Computed values

orthorhombic intermetallic V3Mo2Ru in Cmmm
functional: r²SCAN
enthalpy of formation: -0.26 eV per atom

triclinic lithium nickel manganese oxide (Li4Ni3Mn3O12) in P-1
functional: r2SCAN+U
enthalpy of formation: -1.76 eV per atom

orthorhombic strontium cobalt hydride (SrCo2H6) in Pmma
functional: r²SCAN
enthalpy of formation: -0.26 eV per atom

orthorhombic niobium telluride (Nb5Te) in Cmmm
functional: r²SCAN
enthalpy of formation: -0.10 eV per atom

rhombohedral B2 C1 Ce1 in R-3m, non-spin-polarized
functional: r²SCAN
enthalpy of formation: -0.60 eV per atom

monoclinic intermetallic La6CoIn2 in C2/m
functional: r²SCAN
enthalpy of formation: -0.36 eV per atom

trigonal sodium rhodium telluride (NaRhTe2) in P-3m1
functional: r²SCAN
enthalpy of formation: -0.71 eV per atom

monoclinic ferrous pyrophosphate in P2_1/c
functional: HSE06
enthalpy of formation: -2.15 eV per atom

monoclinic silver manganese chloride (Ag3MnCl6) in P2_1/c
functional: HSE06
enthalpy of formation: -0.83 eV per atom

orthorhombic calcium iron oxide (Ca3Fe2O7) in Cmc2_1
functional: r²SCAN
enthalpy of formation: -2.43 eV per atom

cubic intermetallic Zr2TcRu in Fm-3m
functional: r²SCAN
enthalpy of formation: -0.59 eV per atom

rock salt tin telluride in Fm-3m
functional: r2SCAN+rVV10
enthalpy of formation: -0.28 eV per atom
experimental value: formation enthalpy -60.7 kJ/mol (298 K)

orthorhombic B3 Ba5 Cl1 O9 in C222_1
functional: PBE0
enthalpy of formation: -2.93 eV per atom

ZrTi2Bi in Cmcm
functional: r²SCAN
enthalpy of formation: -0.32 eV per atom

orthorhombic thorium magnesium boride (Th2MgB10) in Pbam, non-spin-polarized
functional: r²SCAN
enthalpy of formation: -0.46 eV per atom

ilmenite-type lithium metaarsenate
functional: r²SCAN
enthalpy of formation: -1.72 eV per atom